Simulation summary

According to DFT-r2SCAN, an In atom (neighbours O at 2.16, 2.19, 2.21, 2.21, 2.23 and 2.32 Å; nearest metal Zn at 3.04 Å) in underdense amorphous InGaZnO4 of density 5.53 g/cm³ (defect-free, quenched sample 2) (remark: not checked against measurements; a learned potential made the glass) has an initial-state In 1s core-level shift (CLS) from the mean In binding energy in the defect-free film of 0.20 eV.